| compound | space group | case | theory | remark | result |
|---|---|---|---|---|---|
| hexagonal Al6 Mn1 Si2 | P-62m, #189 | - | OFR2 | - | DOS near EF (about ±0.2 eV) 0.302 states/eV per atom |
| rhombohedral Ag1 Cu1 | R-3m, #166 | -1.5% axial strain in the [0001] direction | MACE-MPA-0 (machine-learned potential) | - | total energy per atom referenced to zero strain 1.414 meV per atom; stress along the uniaxial loading direction (positive for tension) -1.970 GPa |
| trigonal Cu2 N2 Ti1 | P-3m1, #164 | - | HISS | - | calculated band gap 0.00 eV |
| In3Al2BP6 | P3m1 | at 6 GPa | DFT-r2SCAN | - | atomic volume 20.2 Å^3/atom |
| orthorhombic ordered Ba0.5Ca0.5Zn2As2 | Cmmm, #65 | - | DFT-r2SCAN | - | optical absorption threshold at 10 per micron 1.929 eV; optical reflectance for 589 nm light 39.92 %; refractive index at a wavelength of 589 nm 4.359; imaginary part of the refractive index at 589 nm 0.553; refractive index at a wavelength of 193 nm 1.086; imaginary part of the refractive index at 193 nm 2.362 |
| rhombohedral Ag1 Al1 F6 | R-3, #148 | -3% axial strain in the [0001] direction | DFT-r2SCAN | - | lattice parameter a 4.971 Å; cell length c 13.13 Å; volumetric mass density 4.412 g/cc; nearest-neighbor distance averaged over all atoms 1.840 Å; shortest bond length from F to its first coordination sphere 1.804 Å; largest F–ligand distance in the first coordination shell 1.804 Å |
| monoclinic ordered Cs2Se0.25S0.25Te0.5 | P2/m, #10 | - | DFT-PBEsol | doubtful | directionally averaged hole effective mass (harmonic mean) 1.972 m_0 |
| Mo3TaC2N2 | R-3m | - | PET-OMat-S (machine-learned potential) | - | lowest Γ-point phonon frequency excluding acoustic modes (imaginary reported as negative) 22.58 cm^-1 |
| orthorhombic Ba1 Pd1 Sb2 | Cmcm, #63 | - | DFT-r2SCAN | doubtful | DOS near EF (about ±0.2 eV) 0.300 states/eV per atom |
| BaSr2Lu2O6 | I4/mmm | - | CAM-B3LYP+SOC | - | calculated lowest direct bandgap 6.994 eV |
| In4AlP5 | I-4m2 | - | PET-OMat-S (machine-learned potential) | - | formation enthalpy -0.30 eV atom⁻¹ |
| cubic Co4 Ir1 Ta1 | F-43m, #216 | +1.5% isotropic strain within the (001) plane | DFT-PBEsol | - | net magnetic moment μ 0.89 μB per atom |